## RhNiY$_2$O$_6$ (P2$_1$/c)
r²SCAN+U results
orbital-resolved DOS at E$_F$ for Y 4d (eV⁻¹ per Y atom): 0.020
orbital-resolved DOS at E$_F$ for Ni 3d (eV⁻¹ per Ni atom): 0.040
orbital-resolved DOS at E$_F$ for Rh 4d (eV⁻¹ per Rh atom): 0.73
orbital-resolved DOS at E$_F$ for O 2p (eV⁻¹ per O atom): 0.10

## Ca6InAl2 (Immm)
r2SCAN results
orbital-resolved DOS at E$_F$ for Ca 3d (eV⁻¹ per Ca atom): 0.43
orbital-resolved DOS at E$_F$ for In 5s (eV⁻¹ per In atom): 0.007
orbital-resolved DOS at E$_F$ for In 5p (eV⁻¹ per In atom): 0.56
orbital-resolved DOS at E$_F$ for Al 3p (eV⁻¹ per Al atom): 0.86